Simulation summary

beta-Si3N4 [P63/m, no. 176], Al at the Si position, charge -1, no free-carrier scattering, 1e20 defects/cm³, averaged over directions by r2SCAN + T-matrix and Boltzmann transport (remark: this method missed its lab check on dopants that give free carriers; this method makes the pure crystal's conductivity far too high) -> lattice thermal conductivity κL at room temperature in the mass-only approximation for defect scattering 205 W/m·K
self-trapped holes (a peroxide at charge +2) in amorphous In-Ga-Zn oxide (In:Ga:Zn = 3:1:1), on atoms within a few Å of an O site at the top of the valence band, originally bonded to Zn at 1.93 Å, In at 2.15 Å, In at 2.22 Å, In at 2.26 Å by r2SCAN (remark: a learned potential made the glass; not checked against measurements, and a related check on crystals missed; one site in one model; the holes would rather be in the valence band) -> transition level (0/2+) below Ec 1.26 eV, transition level (0/2+) above Ev -0.02 eV
3C-SiC [F-43m, no. 216], Cu at the Si position by DD-RSH-CAM (remark: this method missed its lab check on levels) -> ZPL position for hole capture by a center of charge -1 1.31 eV, E_rel (h⁺ capture at q = -1) 0.33 eV, average vibrational quantum for hole capture by a center of charge -1 72 meV, lower limit on the Huang–Rhys factor for hole capture by a center of charge -1 4.6, classical barrier ΔEb for non-radiative hole capture in the -1 charge state 0.73 eV, peak photon energy emitted if hole capture by the -1 charge state is radiative 0.98 eV
perovskite GdScO3, stress-free, space group Pnma by r2SCAN+rVV10 (remark: not checked against measurements) -> Sc effective coordination number 6, largest deviation of Sc from its ideal lattice site 0.00 Å, largest deviation of O from its ideal lattice site 0.73 Å